compound, space group, system, functional, remark, calculated E_g [eV]
(11-20)-oriented C2MoTaV surface, R3m, 4.5 Å thick, r²SCAN+SOC, -, 0.00
GeRhSc, P-62m, -, TM, -, 0.00
Y4N2STe2, C2/m, -, GLLB-SC, -, 2.01
Sn4PtS9Se, Cm, "sheet, 1 layer", HISS, -, 2.77
(110)-oriented Hf3Se4 surface, C2/m, 13.7 Å thick, r²SCAN+SOC, -, 0.00
(100)-oriented Cu2GaInSe2Te2 surface, C2, 14.7 Å thick, DFT-HSE06, -, 1.69
(100)-oriented MoSiZr surface, Pnma, 13.9 Å thick, DFT-PBEsol, -, 0.00
Pd11V, Cmmm, -, HSEsol, -, 0.00
(010)-oriented AgBrH3N surface, P2_1/m, 14.8 Å thick, HISS, -, 4.30
Hf2STe3, C2/m, "sheet, 3 layers", r²SCAN+D3(BJ), -, 0.00
Cd3MgSSeTe2, Cm, -, B3PW91, -, 2.00
As2In4PSb, I-42m, -, DFT-r2SCAN, -, 0.20
(110)-oriented Al2Ir2NiRu3 surface, P4/mmm, 7.7 Å thick, DFT-HSE06, -, 0.00
(10-10)-oriented CoGa6Ni2 surface, P-3m1, 6.9 Å thick, DFT-r2SCAN, -, 0.00
La2Cu3Ga6, P-62m, -, HISS, -, 0.00
(110)-oriented Al4ScY3 surface, P4/mmm, 12.4 Å thick, HSEsol, -, 0.00
Bi2WO6, C2/m, -, DFT-HSE06, -, 3.10
vacancy-ordered double perovskite K2TiCl6, Fm-3m, "(111) surface, 22.5 Å film", r²SCAN+rVV10, -, 2.38
(110)-oriented HfIrSn surface, F-43m, 6.7 Å thick, DFT-HSE06, -, 0.00
TiMn2S6, C2/m, "sheet, 1 layer", DFT (LDA), -, 0.00
(11-20)-oriented ordered Rb0.5K2.5P surface, P3m1, 11.3 Å thick, HISS, -, 0.53
(110)-oriented Cl6Cs2Se surface, Fm-3m, 7.3 Å thick, DFT-r2SCAN, -, 3.11
(100)-oriented ordered In0.8Al0.2Sb surface, I-4m2, 6.9 Å thick, DFT-PBEsol, doubtful: the gap is so narrow that the bands may be crossed or inverted, 0.06
Cu5Mg, R32, -, DFT-HSE06, -, 0.00